Computed values

At the r2SCAN+rVV10 level, SrSb₃ (Pm-3m) shows a calculated density of 6.58 g/cm^3, a decomposition energy ΔEd (compound minus competing phases) of 148 meV/atom, a cohesive energy per atom of 3.05 eV atom⁻¹ and a DOS at EF of 0.42 per eV per atom. At the r²SCAN level, Zr5Pb3Sb (P63/mcm) shows a fraction of incident solar radiation absorbed by a flat surface of 48 %, a −ε′/ε″ (300 nm) of 0.00, a power reflection coefficient at 300 nm of 49 %, a light transmittance τv of a layer of thickness 10 nm under daylight illumination of 29 %, a ΔR between polarizations at 300 nm of 3 points and a second-highest principal plasma energy divided by the highest of 0.57. According to r²SCAN, AuLiO₂ (C2/m) has a calculated density of 8.65 g/cm^3 and a decomposition energy ΔEd (compound minus competing phases) of 84 meV/atom. According to HSE06+D3, NbO₂Cl (P2₁/m) has an E_f of -2.30 eV atom⁻¹. According to r²SCAN, CdCN₂ (R3m) has a calculated density of 4.02 g/cm^3, a decomposition energy ΔEd (compound minus competing phases) of 125 meV/atom and a cohesive energy per atom of 4.46 eV atom⁻¹. According to r2SCAN, from the Fermi surface, Ni₃LaSrAs₃O (P4/nmm) has a mean intraband plasma frequency of 3.86 eV. At the r²SCAN level, NaKSe (P4/nmm) shows an optical permittivity ε_opt of 3.54. At the r²SCAN level, ZnIr₃NiY (P-6m2) shows a pressure coefficient dν/dP of the highest optical mode at Γ of 3.05 cm⁻¹ per GPa, a Grüneisen parameter γ of the highest Γ-point mode of 2.12, a pressure coefficient of the highest-frequency Raman mode of 2.82 cm⁻¹ per GPa, a minimum Grüneisen parameter of zone-center modes above 50 cm⁻¹ of 1.86 and a bulk modulus B under hydrostatic conditions of 208 GPa. At the r²SCAN level, CuNaRb₂S₂ (C2/c) shows an E_f of -1.05 eV atom⁻¹. At the r²SCAN level, Tl₂Li₂SiO₄ (P2₁) shows a calculated density of 6.03 g/cm^3, a decomposition energy ΔEd (compound minus competing phases) of 33 meV/atom and a cohesive energy per atom of 4.61 eV atom⁻¹. At the HSE06 level, Hg₂Sb₃Br (C2/c) shows a calculated band gap Eg of 1.22 eV. At the r²SCAN level, AgCdVO4 (Cmcm) shows a calculated density of 5.62 g/cm^3 and a cohesive energy per atom of 4.52 eV atom⁻¹. According to LDA, Mg(SCN)2 (C2/m) has a net spin moment of 0.00 μB/atom. According to r²SCAN, CeThO4 (P4/mmm) has an average volume per atom of 14.0 A^3/atom. According to r²SCAN, LiBaCoH6 (R3m) has an E_f of -0.44 eV atom⁻¹. At the PBEsol with the coupling to phonons level, ZrCu₂S₄ (P-3m1) shows an electronic specific heat coefficient γ of 7.49 mJ/(mol K²). At the HSE06 with spin-orbit coupling level, TlPbBO3 (P3) shows a HSE06-calculated overall uniaxial share of spin polarisation at the valence band edge of 50 % and a ΔE_valley (VBM, HSE06) of 0.000 meV. At the r²SCAN level, CaCl₂O₄ (Ccce) shows an optical permittivity ε_opt of 3.06. According to r²SCAN, Sn₂CuLi₂ (P-3m1) has a net spin moment of 0.00 μB/atom. According to r²SCAN, Al₂Ga₃Sc (P-3m1) has a net spin moment of 0.00 μB/atom. According to r2SCAN+rVV10, Pr4Pt16B3 (Pmm2) has an E_f of -0.83 eV atom⁻¹. At the r²SCAN level, BeIr₅Mg₂B₂ (P4/mbm) shows a calculated density of 14.15 g/cm^3, a decomposition energy ΔEd (compound minus competing phases) of -40 meV/atom, a cohesive energy per atom of 6.08 eV atom⁻¹ and a DOS at EF of 0.35 per eV per atom. According to r²SCAN, ThC₄ (C2/m) has an average volume per atom of 12.2 A^3/atom. According to r²SCAN, AcTeBr (Pmmn) has an average volume per atom of 43.9 A^3/atom. At the r2SCAN+rVV10 level, SnPdCu₂ (F-43m) shows an E_f of -0.16 eV atom⁻¹. At the a calculation of effective masses (r2SCAN on HSE06's structure, without spin-orbit coupling) level, AlBiTeO₆ (P6₃22) shows a r2SCAN-calculated average mh* of 0.84 mₑ, a conduction-band density of states effective mass of 0.56 mₑ, a lightest principal electron mass of 0.56 mₑ, an electron effective mass in the heaviest direction of 0.65 mₑ, an interband spacing to the next-higher band at the electron band edge of 1.27 eV and a hole DOS mass of 1.27 mₑ. According to r²SCAN, RhKAs (P4/nmm) has a r2SCAN electron-phonon resistivity at 300 K in the lowest-resistivity direction of 27.72 μΩ cm. At the r²SCAN level, WTiLi₂O₆ (R3) shows an E_f of -2.68 eV atom⁻¹. At the r2SCAN+rVV10 level, LiSbP₂Se₆ (P-31c) shows a net spin moment of 0.00 μB/atom. According to r²SCAN, Zr₃Sm₂F₁₆ (P422) has an E_f of -4.03 eV atom⁻¹. Measurements on AlPO4 (P3121) find a refractive index of 1.529 (berlinite, hexagonal, at 589 nm). At the r2SCAN, of the electrons alone, at long wavelengths level, berlinite (AlPO4) (P3121) shows a birefringence magnitude of 0.009 and an optical index n of 1.537. According to r2SCAN, of the electrons alone, at long wavelengths, NaGa(SO4)2 (C2/m) has an optical index n of 1.594 and a birefringence magnitude of 0.052.